Computed values

compound  space group  theory  mean atomic volume [Å³/atom]
Mg2InCuAl3Ge2  Amm2  r2SCAN meta-GGA  18
TbCuGe  P63mc  r2SCAN meta-GGA  19